Computed values

Calculations on Ca on Ga's site next to F on N's site in wurtzite GaN (P63mc) (charge +1, Cs symmetry) with PBEsol at r2SCAN's lattice yield a mean F–Ga distance (defect F to 2 Ga neighbours) of 2.132 angstrom.